Simulation summary

## freestanding (112)-oriented tetragonal Hf$_{0.5}$Zr$_{0.5}$O$_{2}$ (P42/nmc) thin film with a thickness of 8 cation layers, indexed on a 3.6 × 3.6 × 5.2 Å cell, Hf and Zr in alternate planes, with 3 HF taken up on each face per 37 Å² cell
r2SCAN+rVV10 results
remark: not checked against measurements; it may have no barrier to the lower form; only metastable
polar displacement of the cations relative to the anions in the film's middle (in-plane magnitude): 0.024 Å
polar displacement of the cations relative to the anions in the film's middle (out-of-plane magnitude): 0.000 Å